## SiC3 [Cc]
SCAN results
remark: doubtful: it includes the strain energy of another functional's geometry
E_f: 0.66 eV/atom

## pyrite-type GeO2
DFT-PBE results
E_f: -1.37 eV/atom
expt.: GeO2 (phase not stated): formation enthalpy = -580 kJ/mol, or -2 eV/atom (298 K)

## ordered In0.5Ga0.5Se0.75Te0.125S0.125 [Amm2, No. 38]
DFT-PBEsol results
E_f: -0.44 eV/atom

## ordered AlP0.25Sb0.75 [I-42m, No. 121]
MACE-MPA-0 (machine-learned potential) results
E_f: -0.24 eV/atom

## Pt2Bi3P [P21, No. 4]
PET-OMat-S (machine-learned potential) results
E_f: -0.21 eV/atom

## ordered Pd3PtGe0.5Si3.5 [Pm, No. 6]
DFT-PBE results
remark: doubtful: it includes the strain energy of another functional's geometry
E_f: -0.51 eV/atom

## ordered Al0.5In0.5ScO3 [R3, No. 146]
PW91 results
E_f: -3.05 eV/atom

## Fe4CoNi2 [R-3m, No. 166]
PET-OMat-S (machine-learned potential) results
E_f: 0.02 eV/atom

## Fe2PCl [P4mm]
rev-vdW-DF2 results
remark: doubtful
E_f: -0.13 eV/atom

## Ti3Fe5 [Im-3m, No. 229]
DFT-PBEsol results
E_f: -0.31 eV/atom

## ScVGe2 [Pmn21]
DFT-PBEsol results
remark: doubtful: it includes the strain energy of another functional's geometry
E_f: -0.51 eV/atom

## Zr3CN2 [Immm, No. 71]
DFT (LDA) results
remark: doubtful: it includes the strain energy of another functional's geometry
E_f: -1.98 eV/atom

## pyrite-type PtP2
PET-OMAD-S (machine-learned potential) results
E_f: -0.78 eV/atom

## Y3InAl4O12 [R3]
MACE-MPA-0 (machine-learned potential) results
E_f: -3.02 eV/atom

## Al2GaP3 [Cmc21, No. 36]
revPBE+D3(BJ) results
remark: doubtful: it includes the strain energy of another functional's geometry
E_f: -0.50 eV/atom

## InAlS3 [R32]
DFT-PBEsol results
E_f: -0.83 eV/atom

## CaRuO3 [I4/mcm, No. 140]
DFT-r2SCAN results
remark: doubtful: it includes the strain energy of another functional's geometry
E_f: -1.99 eV/atom

## Ba2SnPbS4 [P21, No. 4]
DFT-PBEsol results
remark: doubtful: it includes the strain energy of another functional's geometry
E_f: -1.33 eV/atom

## Fe2CoPt2MnNi2 [C2/m, No. 12]
DFT-PBE results
E_f: -0.12 eV/atom

## SbScSeTe2 [R3m, No. 160], isolated sheet, 1 layer thick
PET-OMAD-S (machine-learned potential) results
remark: doubtful: it includes the strain energy of another functional's geometry
E_f: -0.71 eV/atom

## C54 TiSi2
DFT (LDA) results
remark: doubtful: it includes the strain energy of another functional's geometry
E_f: -0.62 eV/atom
expt.: formation enthalpy = -42.9 kcal/mol (orthorhombic)

## Ta8N5 [P4/mmm, No. 123]
DFT-PBEsol results
E_f: -0.98 eV/atom

## Na2Au3 [Immm]
PET-MAD-S 1.6 (machine-learned potential) results
E_f: -0.34 eV/atom

## ordered FeSn0.5Ge0.5 [P-6m2, No. 187]
RPBE results
remark: doubtful: it includes the strain energy of another functional's geometry
E_f: 0.09 eV/atom

## NaGa3 [Fm-3m, No. 225]
MACE-MPA-0 (machine-learned potential) results
E_f: -0.03 eV/atom

## Hf2Zr2TiAlN6 [C2, No. 5]
DFT-PBEsol results
E_f: -1.78 eV/atom

## ZnInAlO4 [R3m, No. 160]
SevenNet-l3i5 (machine-learned potential) results
E_f: -2.04 eV/atom

## BeGeAs2 [R3m, No. 160]
DFT-PBE results
E_f: -0.13 eV/atom

## ordered Sb2Se0.5S0.5Te2, isolated sheet
rSCAN results
remark: doubtful: it includes the strain energy of another functional's geometry
E_f: -0.12 eV/atom

## LaWB4 [Cmmm]
revTPSS results
remark: doubtful: it includes the strain energy of another functional's geometry
E_f: -0.50 eV/atom

## ZnSb2 [Pa-3, No. 205]
PBE+rVV10L results
remark: doubtful: it includes the strain energy of another functional's geometry
E_f: 0.15 eV/atom

## ordered InP0.2As0.8 [R3m, No. 160]
PET-OMat-S (machine-learned potential) results
E_f: -0.23 eV/atom